Computed values

According to SG4, V substituting for Mo (next to 8 Mo and 4 Ni) in Mo6PtNi in P4/mmm (1 in 24) (remark: doubtful: it includes the strain energy of another functional's geometry) has a substitution energy of -0.04 eV. According to hybrid DFT (HSE06), substitutional Ga on the Al site (site 3 of 3) in orthorhombic InAl<sub>3</sub>PAs<sub>3</sub> in Pmm2 (substitution level 1/12) (remark: doubtful: it includes the strain energy of another functional's geometry) has a substitution energy of 0.42 eV. At the DFT (LDA) level, Ti substituting for Y in Y2Sc6O in Fm-3m (1 in 8) (remark: doubtful: it includes the strain energy of another functional's geometry) shows a substitution energy of 0.21 eV. According to DFT (r2SCAN), substitutional Pb on the B site in zinc-blende BN (substitution level 1/27) has a substitution energy of 16.86 eV. According to DFT (r2SCAN), Au substituting for Ag (5-fold site) in La2Ag3InAl4 in P-4m2 (1 in 12) has a substitution energy of -1.27 eV. At the hybrid DFT (HSE06) level, Zr substituting for Y (site 1 of 2) in Y3C in Immm (1 in 27) shows a substitution energy of -0.10 eV. At the r2SCAN+SOC level, substitutional Bi on the Ge site (5-fold site) in tetragonal BaPtGe<sub>3</sub> in I4mm (substitution level 1/15) (remark: doubtful: it includes the strain energy of another functional's geometry) shows a substitution energy of 0.43 eV. At the DFT (LDA) level, Sn substituting for Bi (site 1 of 4) in BiBr in P-1 (1 in 16) (remark: doubtful: it includes the strain energy of another functional's geometry) shows a substitution energy of 0.29 eV. According to DFT (PBEsol), substitutional Pb on the Si site (4-fold site) in orthorhombic La<sub>2</sub>Pt<sub>4</sub>AlSi<sub>3</sub> in C222 (substitution level 1/9) has a substitution energy of 1.59 eV. According to hybrid DFT (HSE06), substitutional Si on the Sb site (7-fold site) in monoclinic Ba<sub>2</sub>SrSn<sub>2</sub>Sb<sub>4</sub> in C2/m (substitution level 1/16) has a substitution energy of 0.79 eV. According to hybrid DFT (HSE06), In substituting for Mg in MgScZr2C in P4/mmm (1 in 8) has a substitution energy of -1.66 eV. At the hybrid DFT (HSE06) level, substitutional Cu on the Ag site (site 1 of 2) in monoclinic Ag<sub>2</sub>HgBr<sub>2</sub>I<sub>2</sub> in C2 (substitution level 1/10) shows a substitution energy of 0.08 eV. At the DFT (PBEsol) level, substitutional Zr on the Ta site in tetragonal TaNb<sub>2</sub>Al in P4/mmm (substitution level 1/8) shows a substitution energy of 0.28 eV. According to hybrid DFT (HSE06), Cd substituting for Al in PtPdAgAl in P4mm (1 in 8) (remark: doubtful: it includes the strain energy of another functional's geometry) has a substitution energy of 2.26 eV. At the DFT (LDA) level, Si substituting for As (site 2 of 6) in In6GaPAs6 in Cm (1 in 18) (remark: doubtful: it includes the strain energy of another functional's geometry) shows a substitution energy of 1.44 eV. According to DFT (PBEsol), substitutional Te on the Sn site in antiperovskite Ba<sub>3</sub>SnO (substitution level 1/7) has a substitution energy of -1.15 eV. According to DFT (r2SCAN), substitutional Au on the Zr site (6-fold site) in Zr<sub>3</sub>AlC<sub>2</sub> MAX phase (substitution level 1/24) has a substitution energy of 6.74 eV. At the MS0 level, substitutional In on the Sb site in tetradymite-type Sb<sub>2</sub>SeTe<sub>2</sub> in R-3m (substitution level 1/14) (remark: doubtful: it includes the strain energy of another functional's geometry) shows a substitution energy of -0.46 eV. According to MACE-MPA-0 (machine-learned potential), substitutional Pb on the Ti site in orthorhombic Ti<sub>2</sub>WMoSe<sub>8</sub> in Imm2 (substitution level 1/4) (remark: doubtful: it includes the strain energy of another functional's geometry) has a substitution energy of 3.69 eV. According to DFT (r2SCAN), substitutional W on the Zr site in tetragonal HfZrIr<sub>6</sub> in P4/mmm (substitution level 1/4) has a substitution energy of 1.27 eV. According to MACE-MPA-0 (machine-learned potential), substitutional Sc on the Ba site (20-fold site) in orthorhombic Ba<sub>2</sub>SiO<sub>4</sub> in Pnma (substitution level 1/8) has a substitution energy of 0.90 eV. According to r2SCAN+rVV10, substitutional Ag on the Pt site in tetragonal PtNiAl<sub>2</sub> in I-4m2 (substitution level 1/9) (remark: doubtful) has a substitution energy of 2.10 eV. At the r2SCAN+D3(BJ)-ATM level, substitutional Nb on the Ti site in orthorhombic Sr<sub>3</sub>Ti<sub>2</sub>RuO<sub>9</sub> in Cmmm (substitution level 1/4) (remark: doubtful: it includes the strain energy of another functional's geometry) shows a substitution energy of 0.71 eV. At the optPBE-vdW level, substitutional Cd on the Zn site in cubic AgZn<sub>4</sub>In in F-43m (substitution level 1/16) (remark: doubtful: it includes the strain energy of another functional's geometry) shows a substitution energy of -0.33 eV.